Calculated properties

GGA-PBE run on CsCl-type CsAu (Pm-3m) finished: density = 6.55 g/cm³, energy above competing phases = -60 meV/atom, cohesive energy = 2.20 eV/atom [lab value: density 7.065 g/cm³ (CsCl type)]
HSE run on chalcopyrite copper aluminum diselenide finished: theoretical least direct gap = 2.33 eV [lab value: band gap 2.67 eV (chalcopyrite)]
r2SCAN+rVV10 run on ScRbTe2 (P-3m1, #164) finished: magnetic moment = 0.0 μB/atom
r2SCANh run on half-Heusler LiZnAs (F-43m) finished: magnetic moment = 0.0 μB/atom